Mn2SeTe (space group P3m1) by HISS (remark: not the ground state) → arithmetic mean of the Voigt and Reuss shear moduli 14.53 GPa, Young's modulus (Voigt–Reuss–Hill average) 39.52 GPa, elastic stiffness coefficient c11 67.71 GPa, elastic stiffness coefficient c12 38.83 GPa, elastic stiffness coefficient c13 34.60 GPa, elastic stiffness coefficient c33 72.70 GPa
NbLaBa₂O₆ (space group C2/m) by r2SCAN → arithmetic mean of the Voigt and Reuss shear moduli 44.17 GPa, Young's modulus (Voigt–Reuss–Hill average) 119.0 GPa, Voigt-Reuss-Hill Poisson ratio ν_VRH 0.347, polycrystalline longitudinal sound velocity 5.518 km/s, polycrystalline transverse sound velocity 2.671 km/s
InAl2GaSb3As (space group Pm) by PET-OMat-S (machine-learned potential) → arithmetic mean of the Voigt and Reuss shear moduli 25.76 GPa, Young's modulus (Voigt–Reuss–Hill average) 65.30 GPa, Voigt-Reuss-Hill Poisson ratio ν_VRH 0.267, estimated Vickers hardness (empirical correlation) 3.890 GPa, polycrystalline longitudinal sound velocity 4.157 km/s, polycrystalline transverse sound velocity 2.342 km/s
BBr₃ (boron bromide) (space group P6₃/m), at 8 GPa by LDA → arithmetic mean of the Voigt and Reuss shear moduli 27.71 GPa, Young's modulus (Voigt–Reuss–Hill average) 71.53 GPa, elastic stiffness coefficient c11 114.8 GPa, elastic stiffness coefficient c12 36.09 GPa, elastic stiffness coefficient c13 31.44 GPa
W₂TaN₃ (space group R32), on the lattice of TaV2N3 by PET-MAD-S 1.6 (machine-learned potential) → arithmetic mean of the Voigt and Reuss shear moduli 237.4 GPa, Young's modulus (Voigt–Reuss–Hill average) 620.8 GPa, elastic stiffness coefficient c11 764.4 GPa, elastic stiffness coefficient c12 355.3 GPa, elastic stiffness coefficient c13 382.8 GPa, elastic stiffness coefficient c33 1158 GPa
MnHg3Se4 (space group P-43m) by MACE-MPA-0 (machine-learned potential) → arithmetic mean of the Voigt and Reuss shear moduli 11.95 GPa, Young's modulus (Voigt–Reuss–Hill average) 32.65 GPa, elastic stiffness coefficient c11 48.97 GPa, elastic stiffness coefficient c12 36.34 GPa, elastic stiffness coefficient c44 18.30 GPa, Voigt-Reuss-Hill Poisson ratio ν_VRH 0.366
Hg₂Mg₂CsAs₃ (space group Pmmm) by PET-MAD-S 1.6 (machine-learned potential) → arithmetic mean of the Voigt and Reuss shear moduli 17.52 GPa, Young's modulus (Voigt–Reuss–Hill average) 44.02 GPa, Voigt-Reuss-Hill Poisson ratio ν_VRH 0.256, polycrystalline longitudinal sound velocity 2.955 km/s, polycrystalline transverse sound velocity 1.691 km/s, elastic-constant Debye temperature T_D 185.6 K
TiWCSi (space group R3m) by MACE-MPA-0 (machine-learned potential) → arithmetic mean of the Voigt and Reuss shear moduli 76.49 GPa, Young's modulus (Voigt–Reuss–Hill average) 201.9 GPa, elastic stiffness coefficient c11 330.6 GPa, elastic stiffness coefficient c12 147.6 GPa, elastic stiffness coefficient c13 119.4 GPa, elastic stiffness coefficient c33 263.7 GPa
InAsO₄ (indium orthoarsenate) (space group C222₁) by r2SCAN → arithmetic mean of the Voigt and Reuss shear moduli 10.78 GPa, Young's modulus (Voigt–Reuss–Hill average) 27.25 GPa, Voigt-Reuss-Hill Poisson ratio ν_VRH 0.264, polycrystalline longitudinal sound velocity 2.646 km/s, polycrystalline transverse sound velocity 1.498 km/s
PtPd₅ (space group P6̄2m) by MACE-MPA-0 (machine-learned potential) → arithmetic mean of the Voigt and Reuss shear moduli 47.32 GPa, Young's modulus (Voigt–Reuss–Hill average) 129.1 GPa, elastic stiffness coefficient c11 224.8 GPa, elastic stiffness coefficient c12 142.1 GPa, elastic stiffness coefficient c13 103.6 GPa, elastic stiffness coefficient c33 272.5 GPa
AlTaNb (space group P6₃/mmc) by PET-OMAD-S (machine-learned potential) → arithmetic mean of the Voigt and Reuss shear moduli 62.65 GPa, Young's modulus (Voigt–Reuss–Hill average) 166.8 GPa, elastic stiffness coefficient c11 267.4 GPa, elastic stiffness coefficient c12 156.0 GPa, elastic stiffness coefficient c13 65.21 GPa, elastic stiffness coefficient c33 378.8 GPa
Sc₃As₂Te (space group P3̄m1) by PET-MAD-S 1.6 (machine-learned potential) → arithmetic mean of the Voigt and Reuss shear moduli 49.39 GPa, Young's modulus (Voigt–Reuss–Hill average) 121.8 GPa, elastic stiffness coefficient c11 140.9 GPa, elastic stiffness coefficient c12 38.54 GPa, elastic stiffness coefficient c13 49.33 GPa, elastic stiffness coefficient c33 126.8 GPa
HgCd7S6Se2 (space group P3m1) by PET-OMat-S (machine-learned potential) → arithmetic mean of the Voigt and Reuss shear moduli 16.69 GPa, Young's modulus (Voigt–Reuss–Hill average) 45.07 GPa, elastic stiffness coefficient c11 73.64 GPa, elastic stiffness coefficient c12 42.06 GPa, elastic stiffness coefficient c13 34.28 GPa, elastic stiffness coefficient c33 83.55 GPa
Hf2MoGe2 (space group P4/mbm) by PET-OMat-S (machine-learned potential) → arithmetic mean of the Voigt and Reuss shear moduli 95.55 GPa, Young's modulus (Voigt–Reuss–Hill average) 238.2 GPa, elastic stiffness coefficient c11 279.7 GPa, elastic stiffness coefficient c12 127.0 GPa, elastic stiffness coefficient c13 92.58 GPa, elastic stiffness coefficient c33 236.9 GPa
Ni₂Zr₂GeSb (space group I4̄2d) by MACE-MPA-0 (machine-learned potential) → arithmetic mean of the Voigt and Reuss shear moduli 80.09 GPa, Young's modulus (Voigt–Reuss–Hill average) 204.8 GPa, elastic stiffness coefficient c11 261.5 GPa, elastic stiffness coefficient c12 102.1 GPa, elastic stiffness coefficient c13 100.6 GPa, elastic stiffness coefficient c33 257.9 GPa
Al₆GaSb₄As₃ (space group R3m) by PET-MAD-S 1.6 (machine-learned potential) → arithmetic mean of the Voigt and Reuss shear moduli 32.38 GPa, Young's modulus (Voigt–Reuss–Hill average) 81.73 GPa, elastic stiffness coefficient c11 104.5 GPa, elastic stiffness coefficient c12 35.63 GPa, elastic stiffness coefficient c13 29.26 GPa, elastic stiffness coefficient c33 118.1 GPa
Ta₆W (space group I4/mmm) by PET-OMat-S (machine-learned potential) → arithmetic mean of the Voigt and Reuss shear moduli 40.43 GPa, Young's modulus (Voigt–Reuss–Hill average) 113.5 GPa, elastic stiffness coefficient c11 250.2 GPa, elastic stiffness coefficient c12 174.7 GPa, elastic stiffness coefficient c13 166.7 GPa, elastic stiffness coefficient c33 243.8 GPa
AlAu₆Ru (space group P4/mmm) by MACE-MPA-0 (machine-learned potential) (remark: doubtful: it relaxed to a cell whose proportions differ from the given one's by over 8%) → arithmetic mean of the Voigt and Reuss shear moduli 22.14 GPa, Young's modulus (Voigt–Reuss–Hill average) 62.97 GPa, elastic stiffness coefficient c11 150.7 GPa, elastic stiffness coefficient c12 128.1 GPa, elastic stiffness coefficient c13 124.8 GPa, elastic stiffness coefficient c33 158.6 GPa
Cr3FeS4 (space group I-42m) by MACE-MPA-0 (machine-learned potential) → arithmetic mean of the Voigt and Reuss shear moduli 8.72 GPa, Young's modulus (Voigt–Reuss–Hill average) 24.83 GPa, elastic stiffness coefficient c11 62.77 GPa, elastic stiffness coefficient c12 52.07 GPa, elastic stiffness coefficient c13 50.02 GPa, elastic stiffness coefficient c33 59.55 GPa
ZnGeO₃ (zinc metagermanate) (space group Amm2) by rigid-ion Morse (force field) → arithmetic mean of the Voigt and Reuss shear moduli 45.41 GPa, Young's modulus (Voigt–Reuss–Hill average) 118.8 GPa, Voigt-Reuss-Hill Poisson ratio ν_VRH 0.308, polycrystalline longitudinal sound velocity 6.089 km/s, polycrystalline transverse sound velocity 3.206 km/s, elastic-constant Debye temperature T_D 443.0 K
TaTl₂CsSe₄ (space group I4̄2m) by PET-OMat-S (machine-learned potential) → arithmetic mean of the Voigt and Reuss shear moduli 5.24 GPa, Young's modulus (Voigt–Reuss–Hill average) 14.15 GPa, elastic stiffness coefficient c11 43.13 GPa, elastic stiffness coefficient c12 6.49 GPa, elastic stiffness coefficient c13 6.04 GPa, elastic stiffness coefficient c33 22.82 GPa
BiSbO4 (space group Cmmm) by r2SCAN → arithmetic mean of the Voigt and Reuss shear moduli 64.10 GPa, Young's modulus (Voigt–Reuss–Hill average) 169.9 GPa, Voigt-Reuss-Hill Poisson ratio ν_VRH 0.326, polycrystalline longitudinal sound velocity 5.690 km/s, polycrystalline transverse sound velocity 2.894 km/s
CuAu-ordered In₀.₅Ga₀.₅P (space group P4̄m2) by r2SCAN → arithmetic mean of the Voigt and Reuss shear moduli 43.62 GPa, Young's modulus (Voigt–Reuss–Hill average) 110.1 GPa, elastic stiffness coefficient c11 142.9 GPa, elastic stiffness coefficient c12 29.76 GPa, elastic stiffness coefficient c13 57.98 GPa
V₃TiSi₂C₆ (space group P3m1) by MACE-MPA-0 (machine-learned potential) → arithmetic mean of the Voigt and Reuss shear moduli 64.50 GPa, Young's modulus (Voigt–Reuss–Hill average) 171.1 GPa, elastic stiffness coefficient c11 288.9 GPa, elastic stiffness coefficient c12 130.8 GPa, elastic stiffness coefficient c13 114.9 GPa, elastic stiffness coefficient c33 204.0 GPa
CdSc2S4 (space group R-3m) by PET-MAD-S 1.6+D3(BJ) (machine-learned potential) → arithmetic mean of the Voigt and Reuss shear moduli 25.22 GPa, Young's modulus (Voigt–Reuss–Hill average) 64.49 GPa, elastic stiffness coefficient c11 123.5 GPa, elastic stiffness coefficient c12 33.65 GPa, elastic stiffness coefficient c13 21.14 GPa, elastic stiffness coefficient c33 63.78 GPa
Ti₂HfC (space group Cmmm) by PET-OMat-S (machine-learned potential) → arithmetic mean of the Voigt and Reuss shear moduli 52.66 GPa, Young's modulus (Voigt–Reuss–Hill average) 138.4 GPa, Voigt-Reuss-Hill Poisson ratio ν_VRH 0.315, polycrystalline longitudinal sound velocity 5.080 km/s, polycrystalline transverse sound velocity 2.642 km/s, elastic-constant Debye temperature T_D 351.1 K
LuNbSe4 (space group C2/c) by SevenNet-0 (machine-learned potential) → arithmetic mean of the Voigt and Reuss shear moduli 14.74 GPa, Young's modulus (Voigt–Reuss–Hill average) 40.33 GPa, Voigt-Reuss-Hill Poisson ratio ν_VRH 0.368, polycrystalline longitudinal sound velocity 3.264 km/s, polycrystalline transverse sound velocity 1.493 km/s, elastic-constant Debye temperature T_D 172.6 K
ordered Sn₀.₂Si₀.₈ (space group I4₁/amd), on the lattice of GeSi4 by r2SCAN → arithmetic mean of the Voigt and Reuss shear moduli 55.06 GPa, Young's modulus (Voigt–Reuss–Hill average) 143.6 GPa, elastic stiffness coefficient c11 205.1 GPa, elastic stiffness coefficient c12 67.24 GPa, elastic stiffness coefficient c13 95.11 GPa
AgCo (space group P4/nmm) by EAM (force field) → arithmetic mean of the Voigt and Reuss shear moduli 45.99 GPa, Young's modulus (Voigt–Reuss–Hill average) 123.9 GPa, elastic stiffness coefficient c11 209.4 GPa, elastic stiffness coefficient c12 82.16 GPa, elastic stiffness coefficient c13 121.9 GPa, elastic stiffness coefficient c33 151.0 GPa
Ta5Ti3 (space group Im-3m) by EAM (force field) → arithmetic mean of the Voigt and Reuss shear moduli 56.28 GPa, Young's modulus (Voigt–Reuss–Hill average) 150.4 GPa, elastic stiffness coefficient c11 193.3 GPa, elastic stiffness coefficient c12 132.8 GPa, elastic stiffness coefficient c44 85.19 GPa, Voigt-Reuss-Hill Poisson ratio ν_VRH 0.336
ScBa₂O₄ (space group I4/mmm) by SevenNet-l3i5 (machine-learned potential) → arithmetic mean of the Voigt and Reuss shear moduli 40.09 GPa, Young's modulus (Voigt–Reuss–Hill average) 104.1 GPa, elastic stiffness coefficient c11 146.9 GPa, elastic stiffness coefficient c12 53.47 GPa, elastic stiffness coefficient c13 57.23 GPa, elastic stiffness coefficient c33 146.4 GPa
SrWO₄ (strontium tungsten oxide) (space group I4₁/amd) by r2SCAN → arithmetic mean of the Voigt and Reuss shear moduli 23.76 GPa, Young's modulus (Voigt–Reuss–Hill average) 63.93 GPa, elastic stiffness coefficient c11 134.2 GPa, elastic stiffness coefficient c12 25.18 GPa, elastic stiffness coefficient c13 38.86 GPa